hybrid DFT (HSE06) gives Hf4ZnAlO2 (P-6m2) (remark: doubtful: it includes the strain energy of another functional's geometry) a ΔH_f of -1.21 eV/atom.